Within vdW-DF, the (11-20) surface plane of AlB3P2As2 (#156) (d_slab = 6.7 Å) is found to have an E_vac − E_VBM of 5.2 eV.